First-principles data

[HSE06@PBE] 2H-SiC (P6_3mc), -1% biaxial strain in the (11-20) plane: calculated Eg = 3.2 eV [measured: unstrained SiC (2H, P63mc): band gap = 3.2 eV]
[PBE] SrAl4 (I4/mmm), +3% uniaxial strain along [001], other dimensions held: lowest optical-branch frequency at the BZ center (negative for an imaginary mode) = 69.93 1/cm